DFT results

We ran HSE06 on r2SCAN geometries on a Ga atom (bonded to 5 O; 3.87 Å from the defect) at an O vacancy holding two H (charge 0; as two H on metals; the missing O was bonded to 1 In and 2 Ga; nearest metals Ga at 2.0 Å, In at 2.0 Å, Ga at 2.4 Å, Ga at 3.0 Å and Ga at 3.2 Å) in a-In-Ga-O (cation ratio In:Ga = 1:5) (remark: such values missed their lab check; a learned potential made the glass) and found that its nuclear quadrupole coupling constant C_Q of ⁷¹Ga is 12.1 MHz.
When a Ga atom (bonded to 4 O; 2.64 Å from the defect) at interstitial H (charge +1; as a hydroxyl; nearest metals Ga at 2.4 Å, Ga at 2.4 Å, Ga at 2.6 Å, Ga at 2.9 Å and Ga at 2.9 Å) in amorphous Ga-Zn oxide (Ga:Zn = 2:1) is calculated with r2SCAN (remark: such values missed their lab check; a learned potential made the glass; includes a lasting rearrangement of the glass), the nuclear quadrupole coupling constant C_Q of ⁷¹Ga is 13.2 MHz and the quadrupolar asymmetry is 0.77.